Computed values

Compound, Space group, System, measured, Method, Surface energy [J/m²]
tetragonal Ca1 Pd2 Si2(1 0 3) slab, "I4/mmm, tetragonal", -, -, DFT (r2SCAN), 1.09
weberite-type La3TaO7, Cmcm, (110) surface, -, DFT (r2SCAN), 1.01
cubic lead polonide(3 3 1) slab, "Fm-3m, cubic", -, -, r2SCAN+rVV10, 0.45
TiAu2Cd, Fm-3m, (110) surface, -, DFT (PBEsol), 1.32
cubic niobium metal(3 2 1) slab, "Im-3m, cubic", -, "Nb (Im-3m): mean surface energy = 2.1 J/m² (high temperature, printed temperature unit doubtful)", DFT (r2SCAN), 2.42
tetragonal P8 S1 Sn9(1 1 0) slab, "I4/mmm, tetragonal", different surface termination, -, DFT (PBEsol), 0.52
cubic C1 Ru3 Th1(1 1 0) slab, "Pm-3m, cubic", -, -, DFT (r2SCAN), 2.25
cubic Nb6 Sb1 Sn1(3 2 1) slab, "Pm-3, cubic", -, -, DFT (r2SCAN), 2.18
monoclinic Ac3 Cu2 Ge4(4 0 -1) slab, "C2/m, monoclinic", -, -, DFT (r2SCAN), 0.95
NaPd3Si2, Imma, (011) surface, -, DFT (PBEsol), 1.23
ThPd2Si2, I4/mmm, (114) surface, -, DFT (PBEsol), 1.73
ScTc3C, Pm-3m, (111) surface, -, DFT (PBEsol), 2.49